First-principles data

* rhombohedral Al4Co5Ge in R-3m, gap: HSE06, wavelength: 193, period: 100, width: 30, height: 150: Meep, on r2SCAN WGP extinction ratio at 193 nm 29.3 dB, WGP transmission T (λ = 193 nm) 28 %
* GaS2 in P-1: r2SCAN+D4 net magnetic moment μ 0.00 μB/atom
* monoclinic TlSbP2Se6 in P21: r2SCAN+rVV10 formation energy -0.26 eV atom⁻¹
* orthorhombic MgB4 in Pnma: Meep, on r2SCAN+rVV10 with the gap of HSE06 flat-lens zone efficiency η under 365 nm illumination 12.3 %